| compound | space group | system | method | remark | result | experiment |
|---|---|---|---|---|---|---|
| In2Si2O7 | C2/m | Bi substituting for Si, 1 in 6 | HSE06@PBE | - | computed widest gap near the Fermi level 1.455 eV; computed gap between filled and empty levels 1.354 eV; net spin moment of the cell 1 μB; largest spin moment on one atom 0.170 μB | - |
| beta-HGaO2 | Pmn21 | - | PBEsol+D3 | - | computed widest gap near the Fermi level 3.308 eV; computed gap between filled and empty levels 3.308 eV | HGaO2 (α, Pnma): optical gap = 5.27 eV (direct allowed transition, sol-gel dip-coated film on quartz, UV-VIS absorption) |
| Ga2 In1 O6 Sc1 | R3 | - | PBEsol | - | computed widest gap near the Fermi level 2.800 eV; computed gap between filled and empty levels 2.800 eV | - |
| Mn3O4 | I41/amd | N substituting for O, 1 in 16 | HSE06 | not the ground state | computed widest gap near the Fermi level 1.486 eV; computed gap between filled and empty levels 1.486 eV; net spin moment of the cell 51 μB; largest spin moment on one atom 4.050 μB | - |